DFT results

## BiPt₂Lu₂Sb (R3m)
PET-OMAD-S (machine-learned potential) results
volume: 23.2 Å³/atom

## Zr₃TaSi₄ (Pm)
GGA-PBE results
volume: 17.2 Å³/atom

## SnGe₃Se₂Te₂ (Cm)
GGA-PBEsol results
volume: 25.2 Å³/atom

## Co₂CaAs₂ (I4/mmm)
GGA-PBE results
volume: 16.6 Å³/atom

## Zn₂MgBe₂O₅ (Cm)
MACE-MPA-0+D3(BJ) (machine-learned potential) results
volume: 9.7 Å³/atom

## Ag8OF3 (P-3m1)
r2SCAN meta-GGA results
volume: 14.7 Å³/atom

## Ga2Sc2PN3 (I4/mmm)
MACE-MPA-0 (machine-learned potential) results
volume: 12.7 Å³/atom

## CdZnC₂O₆ (R-3)
PET-MAD-S 1.6 (machine-learned potential) results
volume: 10.3 Å³/atom

## AlGaP₂ (P3m1)
GFN1-xTB (tight binding) results
volume: 21.9 Å³/atom

## InGa5P3Sb3 (Cm)
SevenNet-l3i5 (machine-learned potential) results
volume: 25.7 Å³/atom

## PbHg₃Na₄Li₈ (Pm-3m)
PET-OMat-S (machine-learned potential) results
volume: 21.0 Å³/atom

## Y2Ga2AlN5 (Cm)
PET-OMAD-S (machine-learned potential) results
volume: 11.9 Å³/atom